DFT results

two-layer pseudowollastonite (CaSiO3) (C2/c), +2% biaxial strain in the (001) plane by PBEsol → lowest zone-center optical phonon frequency (negative if imaginary) 43.60 cm^-1, average high-frequency dielectric constant 2.883, long-wavelength refractive index n_∞ averaged over polarisation directions 1.698; vs measured: unstrained CaSiO3 (pseudowollastonite, C2/c): refractive index 1.611 (at 589 nm)